Calculated properties

At the r2SCAN meta-GGA level, a (01-12) slab of LiNbO3-type zinc metastannate (remark: may be polar) shows a surface energy of 1.59 J/m².
According to HSE06 hybrid DFT, PaVO5 [C2/c] has a lattice thermal conductivity along a at 300 K by the Boltzmann equation in HSE06 of 3.04 W/(m K), a lattice thermal conductivity along b at 300 K by the Boltzmann equation in HSE06 of 1.10 W/(m K), a lattice thermal conductivity along c at 300 K by the Boltzmann equation in HSE06 of 3.14 W/(m K), a free path beyond which half of the heat is carried at 300 K by the Boltzmann equation in HSE06 of 13.1 nm, a mean lattice thermal conductivity with one isotope of each element at 300 K by the Boltzmann equation in HSE06 of 2.47 W/(m K) and a share of the heat-carrying phonons' scattering that is by four-phonon collisions at 300 K by the Boltzmann equation in HSE06 of 30.9 %.
At the r2SCAN meta-GGA level, a (010) slab of monoclinic Ba5Te3I3 [C2/m, No. 12] shows a surface energy of 0.24 J/m².
At the GGA-PBEsol level, tetragonal Ba2NbO4 [I4/mmm, No. 139] shows a volume of 15.7 Å³ per atom.
At the r2SCAN meta-GGA level, TaWB [P4/mbm] shows a ratio of the second-greatest to the greatest of the three principal plasma energies of 0.93, a share of sunlight that a flat surface absorbs of 43 %, a transmittance of daylight through a film 10 nm thick of 23 %, a plasmonic quality −ε1/ε2 at 633 nm of 0.00, a reflectance at 633 nm of 49 % and a contrast of the reflectance between polarisations at 633 nm of 7 points.
At the r2SCAN+rVV10 level, rhombohedral CaMo6Te8 [R-3, No. 148] shows a density of 7.28 g/cm³, a cohesive energy of 4.35 eV/atom and a states at Fermi level of 0.46 per eV per atom.
At the r2SCAN meta-GGA level, Cd2Ge2AsP3 [C2] shows a lattice thermal conductivity along a at 300 K by the Boltzmann equation in r2SCAN of 10.45 W/(m K), a lattice thermal conductivity along b at 300 K by the Boltzmann equation in r2SCAN of 9.85 W/(m K), a lattice thermal conductivity along c at 300 K by the Boltzmann equation in r2SCAN of 11.08 W/(m K), a free path beyond which half of the heat is carried at 300 K by the Boltzmann equation in r2SCAN of 310.4 nm, a mean lattice thermal conductivity with one isotope of each element at 300 K by the Boltzmann equation in r2SCAN of 10.79 W/(m K) and a share of the heat-carrying phonons' scattering that is by four-phonon collisions at 300 K by the Boltzmann equation in r2SCAN of 10.9 %.
At the r2SCAN, from the optical spectrum level, beta-Ti3Au [Pm-3n, No. 223] shows a plasma energy of the free electrons of 2.64 eV.
At the r2SCAN+rVV10 level, orthorhombic Ni8Ge2B3 [Pmmn, No. 59] shows a net moment of 0.00 μB per atom.
At the r2SCAN meta-GGA level, orthorhombic YNiIr2Si2 [Imma, No. 74] shows a shear modulus of 103 GPa and a Young's modulus of 263 GPa.
At the r2SCAN meta-GGA level, FeAs4 [C2221] shows a calculated band gap of 0.57 eV.
At the r2SCAN meta-GGA level, monoclinic magnesium metaphosphate [C2/c, No. 15] shows a lattice thermal conductivity along a at 300 K by the Boltzmann equation in r2SCAN of 5.70 W/(m K), a lattice thermal conductivity along b at 300 K by the Boltzmann equation in r2SCAN of 5.59 W/(m K), a lattice thermal conductivity along c at 300 K by the Boltzmann equation in r2SCAN of 13.27 W/(m K), a free path beyond which half of the heat is carried at 300 K by the Boltzmann equation in r2SCAN of 18.3 nm, a mean lattice thermal conductivity with one isotope of each element at 300 K by the Boltzmann equation in r2SCAN of 7.97 W/(m K) and a share of the heat-carrying phonons' scattering that is by four-phonon collisions at 300 K by the Boltzmann equation in r2SCAN of 16.1 %.